Simulation summary

Within r²SCAN+rVV10, the LaTe$_3$ (010) surface in Cmcm, No. 63 is found to have a surface energy of 0.18 J/m².

Within DFT (r2SCAN), the Ag$_2$ZnSnS$_4$ (001) surface in I-42m, No. 121 is found to have a surface energy of 0.38 J/m².

Within DFT (r2SCAN), the Zr$_{11}$N$_{12}$ (0001) surface in R-3m, No. 166 is found to have a surface energy of 0.31 J/m².

Within DFT (r2SCAN), the Zn$_3$BN$_3$ (20-21) surface in P6$_3$/mmc, No. 194 (remark: may be polar) is found to have a surface energy of 1.19 J/m².

Within DFT (r2SCAN), the Mg$_2$WPt$_9$ (001) surface in P4/mmm, No. 123 is found to have a surface energy of 2.06 J/m².

the ZnBe$_2$S$_3$ (2-1-11) surface in P3$_1$, No. 144 was studied in DFT (r2SCAN), where its surface energy equals 0.71 J/m².

Within DFT (r2SCAN), the Fe$_2$Co (10-13) surface in P-3m1, No. 164 is found to have a surface energy of 2.69 J/m².

the CoAl$_7$O$_{12}$ (12-32) surface in R-3, No. 148 (non-spin-polarized) was studied in DFT (r2SCAN), where its surface energy equals 2.13 J/m².

Within DFT (r2SCAN), the Ta$_2$WC$_3$ (10-12) surface in P-3m1, No. 164 is found to have a surface energy of 1.42 J/m².

the Zr$_3$HgC$_2$Sb$_2$ (0001) surface in R-3m, No. 166 was studied in DFT (r2SCAN), where its surface energy equals 0.09 J/m².

Within r²SCAN+rVV10, the La$_3$GeTe$_2$ (010) surface in Fddd, No. 70 is found to have a surface energy of 0.68 J/m².

Within DFT (r2SCAN), the (111) surface of Mn3FeCo4 in P4/mmm is found to have a surface energy of 2.66 J/m².